Computed values

Li$_4$SiO$_4$ (lithium orthosilicate) [R3m] by HSE06 → computed least direct gap 7.62 eV, density 2.50 g/cm³; vs experiment: Li4SiO4 (P21/m): density = 2.392 g/cm³ (298 K)
Lu2CuPS2 [C2] by HSE06 → computed least direct gap 1.00 eV
Na$_4$SiSe$_4$ [P$\bar{4}$2$_1$c] by HSE06 → computed least direct gap 3.04 eV
LiAsTe2 [Cc] by HSE06 → computed least direct gap 0.99 eV
Cs$_2$Pt(CN)$_6$ [Fm$\bar{3}$m] by r2SCAN+rVV10 → computed least direct gap 5.90 eV
Na2CdCl4 [P-4] by r2SCAN+rVV10 → computed least direct gap 4.46 eV
Na$_2$TlTaTe$_4$ [I$\bar{4}$2m] by HSEsol → computed least direct gap 1.41 eV, density 6.08 g/cm³
KNaHf$_2$O$_5$ [Cmcm] by r2SCANh → computed least direct gap 6.03 eV, computed band gap with spin-orbit coupling 5.90 eV, density 6.78 g/cm³, energy above competing phases 27 meV/atom
HfTiO$_4$ (hafnium titanate) [C2/m] by HSE06 → computed least direct gap 4.60 eV
elpasolite-type (NH$_4$)$_2$NaFeF$_6$ by r2SCAN → computed least direct gap 2.76 eV
TlMn$_3$O$_6$ [C2/m] by HSE06 → computed least direct gap 1.92 eV
LiBeAlO$_3$ [P6$_3$mc] by HSE06 → computed least direct gap 8.85 eV